free-standing (110) slab of tetragonal (P42/nmc) Hf<sub>0.5</sub>Zr<sub>0.5</sub>O<sub>2</sub> with 6 cation layers, indices based on a 3.6 × 3.6 × 5.2 Å unit cell, alternating Hf/Zr layers, 1 substitution(s) of 2 Cl for one O per 26 Å² on each side; r²SCAN+rVV10 (remark: not checked against measurements; the film left that phase as it relaxed, and what it became depends on the search); mean bond length in cation layer 1 (counted from the face with the higher vacuum level) 2.162 Å; mean bond length in cation layer 2 (counted from the face with the higher vacuum level) 2.125 Å; mean bond length in cation layer 3 (counted from the face with the higher vacuum level) 2.127 Å; mean bond length in cation layer 4 (counted from the face with the higher vacuum level) 2.127 Å; mean bond length in cation layer 5 (counted from the face with the higher vacuum level) 2.122 Å; mean bond length in cation layer 6 (counted from the face with the higher vacuum level) 2.165 Å
(0001)-cut slab of B4 (wurtzite, P63mc) ZnO with 10 cationic layers and vacuum on both sides, 2×2 slab, positive and negative faces covered with OH⁻ and H⁺, respectively, at 2 per 36 Å² each; r²SCAN+rVV10 (remark: not checked against measurements); mean bond length in cation layer 1 (counted from the polarization's positive face) 2.029 Å; mean bond length in cation layer 2 (counted from the polarization's positive face) 1.974 Å; mean bond length in cation layer 3 (counted from the polarization's positive face) 1.971 Å; mean bond length in cation layer 4 (counted from the polarization's positive face) 1.970 Å; mean bond length in cation layer 5 (counted from the polarization's positive face) 1.971 Å; mean bond length in cation layer 6 (counted from the polarization's positive face) 1.970 Å
a free-standing (110) film of 4 cation layers cut from rutile (P42/mnm) GeO2, 2×1 cell, with 1 × (O replaced by 2 Cl) on each face per 36 Å² cell; r²SCAN+rVV10 (remark: not checked against measurements); mean bond length in cation layer 1 (counted from the surface, mean of both faces) 1.931 Å; mean bond length in cation layer 2 (counted from the surface, mean of both faces) 1.887 Å
freestanding (11-20)-oriented α-Al<sub>2</sub>O<sub>3</sub> (corundum structure, R-3c) film 6 cation layers thick, indices based on a 4.8 × 4.8 × 13.0 Å unit cell, Cl substituted for 1 O per 36 Å² on each face, 2 Cl per O removed; r²SCAN+rVV10 (remark: not checked against measurements); mean bond length in cation layer 1 (counted from the surface, mean of both faces) 1.915 Å; mean bond length in cation layer 2 (counted from the surface, mean of both faces) 1.889 Å; mean bond length in cation layer 3 (counted from the surface, mean of both faces) 1.900 Å